DFT results

Compound	Space group	System	Theory	Remark	V/N [Å^3/atom]
Mo₃ReS₆Se₂	P3m1, #156	(0001) plane strained biaxially by +1.5%	GFN1-xTB (tight binding)	doubtful: it relaxed to a cell whose proportions differ from the given one's by over 8%	18.7
ordered PtS₀.₂₅Se₀.₇₅Te	P3m1, #156	+2% uniaxial deformation along [0001]	PBE+D3(BJ)	-	21.6